DFT results

1. Al(Hf) substitutional point defect at the 180° domain wall with (010) wall plane in FE orthorhombic Pca2_1 HfO₂, same tetragonal pattern either side, aligned polar layers, biaxial strain of -2% across the polar axis, charge state -1, defect position (0, 0, 0) relative to the non-polar parent cell, one defect per 52 Å² of wall: r2SCAN+rVV10 shortest bond length of Al at its most favorable position at the domain wall 1.81 Å, Al Bader charge at the energetically favoured wall site 2.59 e, d_min(Al) in the preferred domain 1.84 Å, QB(Al), lower-energy domain 2.59 e